Computed values

| compound | symmetry | case | theory | surface energy per unit area [J/m^2] |
|---|---|---|---|---|
| TiWMoNi | F-43m | (110) surface, 8.7 Å film | SevenNet-0 (machine-learned potential) | 2.14 |